## N_O near the a-SiO2/a-InGaZnO4 interface, layer: amorphous InGaZnO4, distance from interface 1: 0.8 Å, bonded atoms: 1 Ga + 1 In + 1 Si
TASK results
remark: one site in one model; shallow levels aren't counted; includes a wider rearrangement of the stack; a more oxidized form may be more stable
stable charge with the Fermi level at the VBM of amorphous InGaZnO4: 5 e
stable charge with the Fermi level at the CBM of amorphous InGaZnO4: -1 e